DFT results

formula  system  method  remark  overall energy barrier, desorption included (largest energy rise from any state to any later state) [eV]
HfO2(-111) (monoclinic, fluorinated surface, 18.3 F/nm²)  ligand transfer F* + SiF2Cl2 → Cl* + SiF3Cl, which hands Cl to a top Hf atom (originally bonded to 5 F and 3 O), 1.31 nm^2 surface supercell  rev-vdW-DF2//r2SCAN+rVV10  r2SCAN+rVV10 missed its lab check on barriers; other bonds change too; the barrier may be largely the molecule's release from another site; the product has a lower form; the starting site has a lower form; the surface is metastable, as it has a lower form  1.10